Calculated properties

DFT-HSE06 gives the V$_\text{B}$-Si$_\text{B}$ complex in h-boron nitride (at the measured lattice, charge -1, spin 1/2, about C1 symmetry) a spin population summed over all B atoms of 0.01 electrons, a spin population summed over all N atoms of 0.98 electrons and a spin population summed over all Si atoms of 0.00 electrons.